Calculated properties

| Formula | Space group | Theory | Remark | Incompressibility [GPa] | experiment |
|---|---|---|---|---|---|
| CuPdLa2Sb4 | P-4m2, tetragonal | PET-MAD-S 1.6 (machine-learned potential) | - | 64 | - |
| Pb7S5Te2 | C2/m, monoclinic | PET-OMat-S (machine-learned potential) | - | 45 | - |
| Fe | Fm-3m, cubic | DFT (PBEsol) | doubtful | 300 | Fe (Im-3m): bulk modulus = 170 GPa (293 K) |
| Ba2Pd4PBi3 | P4mm, tetragonal | PET-OMat-S (machine-learned potential) | - | 49 | - |